MoSeTe (R3m, No. 160) (+2% biaxial strain in the (0001) plane) was studied in PBE+D3(BJ), where its strain normal to the (0001) plane equals -1.364 %. TaNbVC$_{2}$ (R3m, No. 160) was studied in r2SCAN, where its formation energy equals -0.64 eV per atom. MgZn$_{2}$S$_{3}$ (Cm, No. 8) (Imm2 order) was studied in LDA, where its volume equals 19.7 Å³ per atom. Within PBE, Ru$_{2}$ZrTiN$_{4}$ (Cmmm, No. 65) (at 2 GPa) is found to have a net magnetic moment of 0.12 μB per atom. Hf$_{2}$TiCrN$_{4}$ (P2/m, No. 10) (+1.5% biaxial strain in the (100) plane) was studied in PBE, where its volume equals 10.7 Å³ per atom. Sn$_{5}$S$_{3}$Se$_{7}$ (Cm, No. 8) was studied in PBE+D3(BJ), where its mean electron effective mass equals 0.29 electron masses. HfZrTi2O8 (Pmm2) was studied in GW (G₀W₀@PBEsol), where its calculated band gap equals 3.81 eV. AgPd2Sb (R-3m) (at 4.5 GPa) was studied in PBEsol, where its volume equals 16.4 Å³ per atom. Within PBEsol, Ta$_{3}$CN$_{2}$ (Pmm2, No. 25) (-2.4% uniaxial strain along [100]) is found to have a lattice constant a of 2.844 Å, a lattice constant b of 9.050 Å, a lattice constant c of 5.280 Å, a density of 14.25 g/cm³, a mean distance to the nearest neighbour of 2.085 Å and a shortest distance from N to its first shell of neighbours of 2.041 Å. Within PBEsol, corundum-type indium oxide (-2% biaxial strain in the (0001) plane) (remark: doubtful) is found to have an energy relative to the unstrained cell of 10.30 meV/atom. Within PBE, Pb$_{2}$HfTiO$_{6}$ (P4/mmm, No. 123) (remark: doubtful) is found to have a mean electron effective mass of 0.76 electron masses. Within PBEsol, CuVS$_{2}$ (P$\bar{3}$m1, No. 164) (remark: not the ground state; doubtful: it includes the strain energy of another functional's geometry) is found to have a formation energy of -0.61 eV per atom.